PET-OMAD-S (machine-learned potential) predicts that SbNb₂PO₁₀ (space group Pm, monoclinic) (remark: without LO-TO splitting) has a highest zone-center phonon of 1012 cm⁻¹. DFT (LDA) gives Mg4Te3Se (space group P-43m) a density of 3.793 g/cm³, a mean distance to the nearest neighbour of 2.648 Å, a lattice constant a of 6.255 Å and a mean distance from the Mg site to its 4 nearest neighbours of 2.710 Å. MS2 gives Cs₂Ba₂Cl₃Br₃ (space group Pmm2, orthorhombic) (cell parameters taken from Cs₂Pb₂Cl₃Br₃) an electron effective mass of 0.45 electron masses. PBE0@PBE gives TaNbO5 (space group P21/m) a theoretical band gap of 4.36 eV. DFT-PBE predicts that β-NiAl has a formation energy of -0.67 eV per atom. In experiments on it, the formation enthalpy is -118 kJ/mol (β′, 298 K). PBE+D3(BJ) predicts that As4S3Te3 (space group C2/m) (at 3 GPa) has a theoretical band gap of 0.00 eV. HSEsol predicts that γ′-Ni₄N has a largest spin moment on one atom of 0.847 μB. DFT-r2SCAN gives Li₅Ag₃CrO₆ (space group P6₃cm, hexagonal) a magnetic moment of 0.13 μB per atom.